Calculated properties

Q: What does G₀W₀@r2SCAN give for In$_{2}$Ti$_{2}$O$_{7}$ (space group C2/m)?
A: The calculated smallest vertical QP gap minus fundamental QP gap (G₀W₀ without e–h interaction) is 0.00 eV.